DFT results

## adsorbate-free Ge(100) with buckled Ge-Ge dimers in a p(2×2) arrangement, P atom (bonded to 3 H, and to Ge of the surface) of intact adsorbed PH3, at a coverage of 0.78/nm²
r2SCAN ΔSCF on r2SCAN+rVV10 geometries results
remark: not checked against measurements
core-level P 2p3/2 binding-energy shift (relative to P bonded to 3 H in gaseous PH3): -0.50 eV
initial-state part of the P 2p3/2 shift (relative to P bonded to 3 H in gaseous PH3): 2.47 eV
final-state (screening) part of the P 2p3/2 shift (relative to P bonded to 3 H in gaseous PH3): -2.97 eV